When the reaction Ir(acac)* + O* → Ir(CH3C(O)CHC(CH2)O)* + OH* on Ir(100) (acac: acetylacetonate) is calculated with harmonic transition-state theory on rev-vdW-DF2 (remark: this method missed its lab check on barriers), the log10 of the forward rate constant in s⁻¹ at 200 °C, per site at unit coverages is 3.6, the log10 of the forward rate constant in s⁻¹ at 300 °C, per site at unit coverages is 5.1, the log10 of the forward rate constant in s⁻¹ at 400 °C, per site at unit coverages is 6.2 and the 300 °C reverse rate constant per site at unit coverages, log10(k/s⁻¹) is 0.8. We ran harmonic transition-state theory on r²SCAN+rVV10//rev-vdW-DF2 on dissociation of adsorbed Si₂H₆ into 2 adsorbed SiH₃ on Ru(0001) at a Cl precoverage of 5.9 nm⁻² (supercell area of 1.02 nm²) (remark: the same calculation in rev-vdW-DF2 missed its lab check on clean surfaces' barriers; an adsorbate has partly split; it may split as it lands; the barrier may be too low, as DFT didn't follow the whole path) and found that its log10(k_1/s⁻¹), forward step, T = 200 °C is 7.8, its log10(k_1/s⁻¹), forward step, T = 300 °C is 8.6 and its log10(k_1/s⁻¹), forward step, T = 400 °C is 9.2. When the reaction RhCp(CO)2* → RhCp(CO)* + CO* on Rh(211) precovered with 7.3 CO per nm² (supercell area of 1.78 nm²) is calculated with harmonic transition-state theory on RPBE//rev-vdW-DF2 (remark: may be too fast, as any rise to the separated fragments isn't counted), the log10(k_1/s⁻¹), forward step, T = 200 °C is 11.7, the log10(k_1/s⁻¹), forward step, T = 300 °C is 11.9, the log10(k_1/s⁻¹), forward step, T = 400 °C is 12.1 and the log10(reaction probability per collision from the gas) at 300 °C, site blocking by the layer ignored is -6.1.